Crystal & Space group & Case & Functional & Remark & Result \\
\hline
TiBr4 adsorbed on Al-terminated γ-TiAl(110) precovered with 17.5 Al per nm² & - & 1.37 nm² cell & RPBE//rev-vdW-DF2 & the same calculation in rev-vdW-DF2 missed its lab check on clean surfaces & energy of adsorption (negative = exothermic) -0.38 eV; coverage-induced change in adsorption energy from the clean surface (positive if weaker) 0.80 eV \\
bare C54-phase TiSi2(001) & - & O atom (bonded to C; O-C 1.14 Å) of intact adsorbed Mo(CO)6, surface coverage 0.64 nm⁻² & r2SCAN ΔSCF on r2SCAN+rVV10 geometries & its lab check passed, but had no case like this; the thin slab distorts; the surface is metastable, as it has a lower form; at best metastable, as a reacted form is lower & O 1s core-level binding energy (CLBE, Fermi-level reference, aligned to one measured peak) 532.89 eV \\
surface reaction Si(CH3)(OC(CH3)(CHC(CH3)(O)))(ads) → SiOC(CH3)(CHC(CH3)(O))(ads) + CH3(ads) on Pt(111) & - & - & r2SCAN+rVV10//rev-vdW-DF2 & not checked against measurements & reaction energy E_rxn, non-interacting separate adsorbates 0.58 eV \\
three-coordinated Si dangling-bond site (all three neighbours O) near the interface of SiO2 on a Si(001) substrate, interface model 4 & - & 3.3 Å into the amorphous SiO2 from interface 1, total charge 0, reaction: Si• + H2O → Si-OH + H & HISS + transition-state theory with a kT/h prefactor & one path at one site in one model; the bonds that change differ from those named; a higher saddle may be missing; only one step of a longer route, starting from an intermediate; not checked against measurements & log10(k_rev/s⁻¹) with zero-point energy correction at 125 °C 0.7; log10(k_rev/s⁻¹) with zero-point energy correction at 400 °C 5.9 \\
gas-phase insertion reaction of SiHCl with SiH2I2 giving SiH2ISiHClI & - & - & PBE0-D3(BJ)//ωB97X-D3(BJ) & the same calculation in ωB97M-V missed its lab check on activation energies & activation enthalpy ΔH‡ at 298 K for the singlet pathway from isolated reactants -42.0 kJ mol⁻¹ \\
Zn-doped AlP (F-43m, 3.8×10²⁰ cm⁻³, 1.56% of Al sites substituted) & - & periodically doped with neutral impurities, r2SCAN cell parameters from before doping, excluding SOC & LAK on r2SCAN geometries & not checked against measurements & doped-to-undoped band velocity ratio at the Fermi surface, corrected for supercell band folding 0.86; spectral weight of the band crossing EF after unfolding 71 %; relative Zn weight in the band's Fermi-surface states 5.1 %; pre-doping band weight on the replaced atom at EF 0.3 % \\
copper dialuminide & I4/mcm & Si_Cu-C_i pair, θ phase, supercell of 96 sites, pair separation 3.22 Å, no common host neighbour, C coordinated by 4 Al & r2SCAN & - & d_min(C-Al) 1.95 Å \\
IGZO & P2/m & tin incorporated on the gallium sublattice neighboring the indium vacancy (Sn_Ga–V_In), ordered-cation cell, In site, coordination number 6 (O), d_avg = 2.19 Å, M = 1 μB (q = -1), M = 0 μB (q = -2) & HISS + one-dimensional multiphonon theory with HSE06 coupling & the same atoms are lower as another defect; such values missed their lab check badly, and real capture can be far faster & direct non-radiative multiphonon capture cross-section for electrons at 300 K, defect initially in charge state -1 5.5e-19 cm² \\
hydroxylated monoclinic HfO2(001), with 7.6 bridging OH per nm² & - & C atom (in C11H24HfN3; bonded to 3 H and N; C-N 1.47 Å; one of 2 alike) of reacted HfCp(NMe2)3 (turned into C11H24HfN3 (with H from the slab, on Hf and O)), coverage 0.95 per nm² & r2SCAN on r2SCAN+rVV10 geometries & other products may be lower & Q_Bader of C (ground state) 0.41 e; net Bader charge of the core-ionized carbon atom, core-hole charge included -0.76 e; Bader electrons gained by the adsorbate upon core-hole creation (overestimates the charge transfer) 0.13; range of initial-state C 1s core-level shifts among like atoms (max − min) 0.09 eV \\
TiC & Fm-3m & Fe on C's site & PBEsol on r2SCAN geometries & - & Fe magnetic moment 0 μB \\
reaction MoCp(CO)2(NO)* → Mo(cyclo[CCHCHCHCH])(CO)2(NO)* + H* on Mo(321) precovered with 1.8 (Cp) per nm² & - & A = 1.67 nm² & RPBE//rev-vdW-DF2 & an adsorbed state may be short-lived & activation energy (Ea) relative to the adsorbed reactant state 1.13 eV \\
amorphous oxide with a metal composition of In:Ga:Zn = 10:1:1 & - & O atom (of a hydroxyl; neighbours Zn at 1.93 Å (which has 5 O), In at 2.08 Å (6 O); H at 0.996 Å; 1.0 Å from the defect) at interstitial H (charge +1; as a hydroxyl; nearest metals In at 2.6 Å, In at 2.6 Å, Zn at 2.7 Å, In at 2.8 Å and In at 3.3 Å), smeared by 1 eV, energy axis anchored to the peak position measured for ZnO & r2SCAN with a full core hole & such values missed their lab check; a learned potential made the glass & O K-edge onset energy (σ = 0.25 Mb) 532.89 eV; O K-edge absorption centroid position in the 528–548 eV window 539.91 eV; O K-edge XANES peak energy (peak 1 of 3) 535.7 eV; O K-edge XAS peak position (peak 2 of 3) 538.8 eV; O K-edge absorption peak energy (3rd of 3 peaks) 541.4 eV \\
m-zirconia & - & silicon incorporated on the zirconium sublattice neighboring silicon incorporated on the zirconium sublattice (Si_Zr–Si_Zr), charge state 0 & r2SCAN & - & Bader charge on a single O atom at 2.8 Å from the defect centre -1.41 e; Bader charge on a single O atom at 2.9 Å from the defect centre -1.49 e; Bader charge on a single Zr atom at 3.1 Å from the defect centre 2.65 e; Bader charge on a single O atom at 3.4 Å from the defect centre -1.44 e; Bader charge on a single O atom at 3.5 Å from the defect centre -1.28 e; Bader charge on a single O atom at 3.9 Å from the defect centre -1.28 e \\
Ge(100)-p(2×2) + 3.1 I/nm², adsorbed on the bare buckled-dimer surface & - & cell area 1.28 nm² & r2SCAN+rVV10 & - & number of back bonds broken in the simulation cell 0 \\
layered hexagonal (held flat) BeO with Zn on 41.7% of the cation sites & - & stress-free, one quasi-random Be28Zn20O48 cell & LDA & not checked against measurements & a 2.977 Å; lattice constant c 4.574 Å \\
Zn2SnO4 (P4122) with W on 12.5% of the Sn sites (1.5×10²¹ cm⁻³) & - & periodic array of neutral dopants, at the undoped r2SCAN lattice, no spin-orbit coupling & r2SCAN & not checked against measurements; dopant states pin the Fermi level, so the carrier count is an estimate & dopant-induced VB edge shift (host-core reference) -0.032 eV; spectral weight PKm(k) of the valence band edge state 98 %; W character at the top of the valence band 0.2 %; valence-band-edge spin splitting ΔEv (minority − majority) 0.013 eV; energy shift of the bottom of the conduction band on doping, with the cores of the host atoms lined up 0.107 eV; spectral weight retained by the conduction band edge 92 % \\
non-crystalline In-Ga oxide of metal composition In:Ga = 2:1 & - & In atom (bonded to 5 O at 2.10 to 2.24 Å), non-defective cell, melt-quench realization 8 & r2SCAN with semicore states & such values missed their lab check, which had only other elements; a learned potential made the glass & ¹¹⁵In nuclear quadrupole coupling constant (C_Q) 302 MHz \\
non-crystalline In-Ga oxide of metal composition In:Ga = 3:1 & - & In atom (bonded to 4 O at 2.02 to 2.10 Å), non-defective cell, melt-quench realization 7 & r2SCAN with semicore states & such values missed their lab check, which had only other elements; a learned potential made the glass & ¹¹⁵In nuclear quadrupole coupling constant (C_Q) 186 MHz \\
hydroxyl-terminated α-Al2O3(0001) at a bridging OH coverage of 15.3 nm⁻² & - & Al atom (in AlBr; bonded to Br, and to 3 O of the surface) of the adsorbed product of the step O-H* + O-AlBr2* → (O)2AlBr* + HBr (earlier: AlBr3 monomer binds at O-H and loses Br as HBr), surface coverage 0.73 nm⁻² & r2SCAN ΔSCF on r2SCAN+rVV10 geometries & its lab check passed, but had no case like this; its calibration, in a metal, may not carry over; the product may have lower forms & binding energy Eb of the aluminum 2p3/2 level with respect to the vacuum level of the surface without adsorbates (calibrated to one measured line) 77.88 eV \\
non-crystalline Ga-Zn oxide of metal composition Ga:Zn = 2:1 & - & O atom (bonded to 2 Ga and 1 Zn; 3.34 Å from the defect) at an O vacancy (charge +2; the missing O was bonded to 3 Ga and 1 Zn; nearest metals Ga at 2.4 Å, Ga at 2.4 Å, Ga at 2.5 Å, Zn at 2.7 Å and Zn at 3.0 Å) & r2SCAN & not checked against measurements; a learned potential made the glass; includes a lasting rearrangement of the glass; without the cell's charged background, about 0.2 eV higher per unit of positive charge; with the core hole its sign may differ & initial-state oxygen 1s core-electron binding energy minus its mean value in the film without defects 0.41 eV; initial-state O 1s core-level binding energy shift relative to the same atom in the defect-free structure 0.38 eV \\
initially bare diamond(100), with symmetric dimers (2×1), after adsorbing 15.8 HF per nm² & - & cell area 1.01 nm² & r2SCAN+rVV10 & r2SCAN+rVV10's magnetism here may be an artefact; this method missed its lab check on level shifts & valence band edge of the top half of the slab, referenced to the vacuum level -7.09 eV; LUMO energy of the top half of the slab with respect to the vacuum level -1.95 eV \\
amorphous In-Ga-Zn oxide (In:Ga:Zn = 3:1:1) & - & O atom (neighbours Ga at 1.84 Å (which has 4 O), In at 2.12 Å (5 O), In at 2.13 Å (6 O), In at 2.47 Å (6 O); 2.4 Å from the defect) at an O vacancy holding one H (charge +1; as H on metal; the missing O was bonded to 3 In; nearest metals In at 2.0 Å, In at 2.1 Å, In at 2.3 Å, Zn at 2.8 Å and Ga at 3.3 Å) & r2SCAN ΔSCF & not checked against measurements; a learned potential made the glass; includes a lasting rearrangement of the glass; without the cell's charged background, about 0.2 eV higher per unit of positive charge & O 1s chemical shift in binding energy, referenced to the average of all O sites in the defect-free film 0.46 eV \\
strontium fluoride & Fm-3m & fluorite, sheared on the (001) plane in the [100] direction, all other stresses relaxed to zero & r2SCAN & - & Cauchy shear stress τ under 1.4% shear deformation 0.46 GPa; Cauchy shear stress τ under 3.5% shear deformation 1.14 GPa; Cauchy shear stress τ under 7% shear deformation 2.30 GPa; Cauchy shear stress τ under 10.5% shear deformation 3.46 GPa; Cauchy shear stress τ under 14% shear deformation 4.60 GPa; Cauchy shear stress τ under 17.5% shear deformation 5.73 GPa \\
pristine (0001) facet of β-phase Si3N4 & - & Si atom (in C2H8NSi; bonded to 2 H and N, and to N of the surface) of reacted SiH3(NMe2) (split into C2H8NSi (on N and Si) and H (on Si)), surface coverage 0.67 nm⁻² & r2SCAN ΔSCF on r2SCAN+rVV10 geometries & its lab check passed, but had no case like this; the surface is metastable, as it has a lower form; other products may be lower & binding energy Eb of the silicon 2p3/2 level with respect to the vacuum level of the surface without adsorbates (calibrated to one measured line) 107.44 eV; Si 2p3/2 CLS relative to the substrate component 0.63 eV; initial-state contribution to the Si 2p3/2 core-level shift relative to the substrate peak 0.32 eV; final-state relaxation term in BE(Si 2p3/2) − BE(substrate Si 2p3/2) 0.31 eV \\